Task: estimate the rev-vdW-DF2 result for a nanosheet of Mo3NbS8 [#8] (2 layers thick).
Answer: D(E) averaged from about 0.2 eV below to about 0.2 eV above E_F 0.290 states/eV per atom

Task: estimate the rev-vdW-DF2 result for a sheet of TaWS3Se [Pm] (1 layer).
Answer: D(E) averaged from about 0.2 eV below to about 0.2 eV above E_F 0.390 states/eV per atom

Q: What does r2SCAN+D3(BJ)-ATM give for the (100) facet of B2Ti2W [#127] (slab thickness = 6.0 Å)?
A: The D(E) averaged from about 0.2 eV below to about 0.2 eV above E_F is 0.632 states/eV per atom.

Q: What does HSE06 give for the (010) facet of Mo5TiV6 [#65] (slab thickness = 19.4 Å)?
A: The D(E) averaged from about 0.2 eV below to about 0.2 eV above E_F is 0.792 states/eV per atom.

Q: What does PBEsol give for the (010) facet of Rh5Sn [#12] (slab thickness = 5.8 Å)?
A: The D(E) averaged from about 0.2 eV below to about 0.2 eV above E_F is 1.694 states/eV per atom.

Q: What does rVV10 give for MoTe4Zr [#8]?
A: The D(E) averaged from about 0.2 eV below to about 0.2 eV above E_F is 0.672 states/eV per atom.

Task: estimate the GAM result for the (11-20) facet of SrZn2 [#194] (slab thickness = 8.7 Å).
Answer: D(E) averaged from about 0.2 eV below to about 0.2 eV above E_F 0.630 states/eV per atom

Task: estimate the rev-vdW-DF2 result for Pd6SiZn [#139].
Answer: D(E) averaged from about 0.2 eV below to about 0.2 eV above E_F 0.460 states/eV per atom

Q: What does BEEF-vdW give for AgNiPt2 [#166]?
A: The D(E) averaged from about 0.2 eV below to about 0.2 eV above E_F is 1.111 states/eV per atom, the average band velocity magnitude at E_F is 3.310 10⁵ m/s, the spin polarization P close to the Fermi level is -61.70 % and the largest local spin magnetic moment μ_spin is 0.814 μB.

Q: What does r2SCAN give for the (0001) surface of Nb2V3Mo2 [R-3m] (12.5 Å film)?
A: The D(E) averaged from about 0.2 eV below to about 0.2 eV above E_F is 1.113 states/eV per atom.

Task: estimate the r2SCAN result for the (10-10) surface of Ti2ZnN [P63/mmc] (12.9 Å film).
Answer: D(E) averaged from about 0.2 eV below to about 0.2 eV above E_F 0.638 states/eV per atom

Q: What does r2SCAN+rVV10 give for the (001) facet of CrW [#74] (slab thickness = 8.5 Å)?
A: The D(E) averaged from about 0.2 eV below to about 0.2 eV above E_F is 0.862 states/eV per atom.

Q: What does HSE06 give for the (10-11) surface of Ta7Rh6 [R-3m] (8.8 Å film)?
A: The D(E) averaged from about 0.2 eV below to about 0.2 eV above E_F is 0.784 states/eV per atom.

Task: estimate the N12 result for the (010) facet of B4ReU [#65] (slab thickness = 13.9 Å).
Answer: D(E) averaged from about 0.2 eV below to about 0.2 eV above E_F 0.758 states/eV per atom

Task: estimate the r2SCAN result for SrNiCuSi [R3m].
Answer: D(E) averaged from about 0.2 eV below to about 0.2 eV above E_F 0.420 states/eV per atom and average band velocity magnitude at E_F 5.918 10⁵ m/s

Q: What does HSEsol give for the (100) surface of CaRuBN [P4/nmm] (3.6 Å film)?
A: The D(E) averaged from about 0.2 eV below to about 0.2 eV above E_F is 0.522 states/eV per atom.

Q: What does MVS give for the (001) facet of B12Zr [#225] (slab thickness = 3.7 Å)?
A: The D(E) averaged from about 0.2 eV below to about 0.2 eV above E_F is 0.428 states/eV per atom.

Q: What does PBEsol give for Co4Pd3 [#71]?
A: The D(E) averaged from about 0.2 eV below to about 0.2 eV above E_F is 0.965 states/eV per atom, the spin polarization P close to the Fermi level is -64.34 %, the polycrystalline shear modulus in the Voigt-Reuss-Hill approximation is 81.67 GPa, the polycrystalline Young's modulus (Hill) is 217.6 GPa, the largest local spin magnetic moment μ_spin is 1.879 μB and the ν_H is 0.332.

Q: What does HSE06 give for the (100) facet of Ag3Cu [#129] (slab thickness = 7.1 Å)?
A: The D(E) averaged from about 0.2 eV below to about 0.2 eV above E_F is 0.231 states/eV per atom.

Task: estimate the r2SCAN result for the (010) facet of Al5Co2NiRu2 [#38] (slab thickness = 6.1 Å).
Answer: D(E) averaged from about 0.2 eV below to about 0.2 eV above E_F 0.550 states/eV per atom, spin polarization P close to the Fermi level -2.58 % and largest local spin magnetic moment μ_spin 1.420 μB

Q: What does r2SCAN give for the (001) facet of Co2Ir [#12] (slab thickness = 11.6 Å)?
A: The D(E) averaged from about 0.2 eV below to about 0.2 eV above E_F is 0.875 states/eV per atom, the spin polarization P close to the Fermi level is -50.67 % and the largest local spin magnetic moment μ_spin is 2.012 μB.

Task: estimate the r2SCAN result for AgAl6NiPt2 [#156].
Answer: D(E) averaged from about 0.2 eV below to about 0.2 eV above E_F 0.187 states/eV per atom

Q: What does HSE06 give for the (0001) facet of D024 Pt3Ti (slab thickness = 6.7 Å)?
A: The D(E) averaged from about 0.2 eV below to about 0.2 eV above E_F is 0.544 states/eV per atom.

Task: estimate the optB88-vdW result for the (110) facet of CoGeSn [#216] (slab thickness = 10.4 Å) (remark: doubtful: the k-mesh, or the interpolation on it, may be too coarse).
Answer: D(E) averaged from about 0.2 eV below to about 0.2 eV above E_F 0.734 states/eV per atom